Calculated properties

With HISS, we obtain for the nitrogen vacancy with an added sulfur atom near the interface of Si3N4 deposited on the polar faces of GaN (1.2 Å into the amorphous Si3N4 from interface 1, the Ga face, (0001), of GaN against Si3N4) (remark: one site in one model; shallow levels aren't counted) a sole stable charge state within the GaN band gap of 1 e.
Calculations on a Ga dangling bond with three N back-bonds where Mg replaces the Ga, near the SiO2/GaN interface on the polar faces (0.7 Å into the GaN from interface 1, the Ga face, (0001), of GaN against SiO2) with HISS (remark: one site in one model; shallow levels aren't counted) yield a sole stable charge state within the GaN band gap of 0.00 e.